Compound; Case; Functional; Remark; Result
bare AlN(10-10); gain peak (mostly the antisymmetric deformation of CH3 bonded to Al and Si) in the infrared difference spectrum (after less before, reacting groups only, field normal to the surface, 20 cm-1 line width) of the step SiMe3(NMe2) → SiMe3* + NMe2*, cell area 0.9 nm²; r2SCAN+rVV10; the product may have lower forms; ω_harm 1449 cm^-1
pristine Ru(0001); band of the torsion of CH3 bonded to Ru and Si (2 modes per cell) at the reacting site before the step Cl* + SiMe3* → SiMe3Cl (earlier: SiMe3Cl dissociates at its bond to Cl), cell area 1.0 nm²; DFT (PBEsol); such values missed their lab check in r2SCAN+rVV10; intensity-weighted mean harmonic frequency 339 cm^-1
4H-silicon carbide; C_Si–C_i center, 4H polytype, charge +1, Cs symmetry, local vibrational mode: the highest of 7, shared by the defect's C and C; DFT (r2SCAN); -; "harmonic vibrational wavenumber 1424 cm^-1; harmonic wavenumber for ¹²C → ¹³C isotopic substitution at both C sites of the defect 1369 cm^-1"
β-silicon nitride; C_N–O_i center, charge +2, C1 symmetry, local vibrational mode: the 2nd highest of 2, in a phonon gap; PBEsol at r2SCAN's lattice; "its lab check passed, but had no case like this; may lie within the host's longitudinal optical band"; harmonic vibrational wavenumber 749 cm^-1